DFT results

According to DFT-LDA, KCuTiN2 (space group P-4m2) (+1% biaxial strain in the (001) plane) (remark: doubtful) has a direction-averaged in-plane stress σip (positive for tension) of 2.608 GPa. According to GGA-PBE, InGaO3 (space group R32) (+2.4% biaxial strain in the (0001) plane) has a direction-averaged in-plane stress σip (positive for tension) of 7.907 GPa. At the GGA-PBE level, SnGeSi4N8 (space group Pm) (-3% biaxial strain in the (001) plane, other dimensions held) shows a direction-averaged in-plane stress σip (positive for tension) of -12.97 GPa. At the GGA-PBE level, Cu4SbAs (space group P4mm) (+0.75% biaxial strain in the (001) plane) (remark: doubtful) shows a direction-averaged in-plane stress σip (positive for tension) of 0.925 GPa. According to GGA-PBEsol, Sr4CuCoN4 (space group C2/m) (+1% biaxial strain in the (001) plane, other dimensions held) (remark: doubtful) has a direction-averaged in-plane stress σip (positive for tension) of 1.845 GPa. At the DFT-LDA level, ScInAlN3 (space group C2/m) (-3.6% biaxial strain in the (100) plane, other dimensions held) shows a direction-averaged in-plane stress σip (positive for tension) of -23.07 GPa. At the GGA-PBE level, Ba2Zr2N3F3 (space group P4mm) (-1.5% biaxial strain in the (001) plane, other dimensions held) shows a direction-averaged in-plane stress σip (positive for tension) of -3.545 GPa. According to rev-vdW-DF2, W3MoS4Te4 (space group P3m1) (+2% biaxial strain in the (0001) plane) has a direction-averaged in-plane stress σip (positive for tension) of 3.797 GPa. At the GGA-PBE level, Ba2TiSnO6 (space group P4/mmm) (+4.5% biaxial strain in the (001) plane, other dimensions held) shows a direction-averaged in-plane stress σip (positive for tension) of 11.87 GPa. According to rev-vdW-DF2, Ge2Ga2Te5 (space group P-3m1) (+3% biaxial strain in the (0001) plane) has a direction-averaged in-plane stress σip (positive for tension) of 1.748 GPa. According to DFT-LDA, In2AlAsSb2 (space group Imm2) (-4.5% biaxial strain in the (001) plane) has a direction-averaged in-plane stress σip (positive for tension) of -3.972 GPa. At the r²SCAN level, Ca3Hf3Cd2C2 (space group P-4m2) (-3% biaxial strain in the (001) plane) shows a direction-averaged in-plane stress σip (positive for tension) of -5.384 GPa. According to rev-vdW-DF2, WMoTe4 (space group P-6m2) (-1.6% biaxial strain in the (0001) plane) has a direction-averaged in-plane stress σip (positive for tension) of -2.579 GPa. At the GGA-PBEsol level, W3MnCo4P4 (space group Pm) (+1.6% biaxial strain in the (010) plane) (remark: doubtful) shows a direction-averaged in-plane stress σip (positive for tension) of 4.458 GPa. According to GGA-PBEsol, ScIn3O6 (space group R3) (+3% biaxial strain in the (0001) plane, other dimensions held) has a direction-averaged in-plane stress σip (positive for tension) of 11.42 GPa. At the r²SCAN level, Ti3Ta3Ru4Cu2 (space group P-3m1) (+2.4% biaxial strain in the (0001) plane, other dimensions held) shows a direction-averaged in-plane stress σip (positive for tension) of 10.70 GPa. At the GGA-PBEsol level, cubic cesium tin iodide (space group Pm-3m) (-1.6% biaxial strain in the (111) plane) shows a direction-averaged in-plane stress σip (positive for tension) of -0.317 GPa. According to GGA-PBE, Ba2SrPbO (space group P4/mmm) (+2.4% biaxial strain in the (001) plane) has a direction-averaged in-plane stress σip (positive for tension) of 1.219 GPa. At the GGA-PBEsol level, ScCu2InO4 (space group P-3m1) (+3% biaxial strain in the (0001) plane, other dimensions held) (remark: doubtful) shows a direction-averaged in-plane stress σip (positive for tension) of 7.195 GPa. According to GGA-PBEsol, K2Na2OI2 (space group I4/mmm) (+3.6% biaxial strain in the (001) plane, other dimensions held) has a direction-averaged in-plane stress σip (positive for tension) of 1.085 GPa. At the r²SCAN level, SnWO5 (space group Pmn21) (-1.5% biaxial strain in the (010) plane) shows a direction-averaged in-plane stress σip (positive for tension) of -6.762 GPa. At the GGA-PBEsol level, FeTi2S4 (space group C2/m) (+3% biaxial strain in the (001) plane, other dimensions held) shows a direction-averaged in-plane stress σip (positive for tension) of 7.671 GPa. At the GGA-PBEsol level, sinoite (disilicon dinitride oxide) (+2% biaxial strain in the (001) plane) shows a direction-averaged in-plane stress σip (positive for tension) of 7.043 GPa. At the PBE+D3(BJ) level, Ga4AsSb3 (space group R3m) (+4.5% biaxial strain in the (0001) plane, other dimensions held) shows a direction-averaged in-plane stress σip (positive for tension) of 4.745 GPa. According to GFN1-xTB (tight binding), NbWS3Se (space group C2/m) (+1.5% biaxial strain in the (100) plane) has a direction-averaged in-plane stress σip (positive for tension) of 2.296 GPa. At the GGA-PBEsol level, HfZrN2 (space group P4mm) (+2% biaxial strain in the (001) plane, other dimensions held) shows a direction-averaged in-plane stress σip (positive for tension) of 12.54 GPa. At the GGA-PBE level, Ba2ZrTiO6 (space group P4/mmm) (-4.5% biaxial strain in the (001) plane, other dimensions held) shows a direction-averaged in-plane stress σip (positive for tension) of -22.11 GPa. At the GGA-PBEsol level, Cu2O (space group Pn-3m) (+1.2% biaxial strain in the (001) plane) (remark: doubtful) shows a direction-averaged in-plane stress σip (positive for tension) of 0.787 GPa. According to GGA-PBEsol, K2ClBr (space group R-3m) (-3% biaxial strain in the (0001) plane, other dimensions held) has a direction-averaged in-plane stress σip (positive for tension) of -1.346 GPa. At the DFT-LDA level, GeSi2N4 (space group R3m) (+2.4% biaxial strain in the (11-20) plane) shows a direction-averaged in-plane stress σip (positive for tension) of 15.81 GPa. At the GGA-PBEsol level, BaSr2Sn3O9 (space group P4/mmm) (+3% biaxial strain in the (001) plane) shows a direction-averaged in-plane stress σip (positive for tension) of 8.590 GPa. At the GGA-PBE level, Ge4Si (space group Imma) (-2.25% biaxial strain in the (010) plane) shows a direction-averaged in-plane stress σip (positive for tension) of -3.754 GPa.